Computed values

monoclinic HfO2 [P21/c], Ti on Hf's site, net spin 1 μB at charge +1 and 0 μB at charge 0 by HISS (remark: the host also self-traps holes; from an extrapolated curve; such barriers missed their lab check, and real ones can be far lower) → classical capture barrier from the configuration-coordinate curves (hole capture at charge 0) 0.07 eV, Marcus capture barrier (hole capture at charge 0) 0.07 eV